Simulation summary

With DFT-PBEsol, we obtain for a sheet of CdSeMoO6 (+3% biaxial strain in its plane) an ionization energy of 8.44 eV.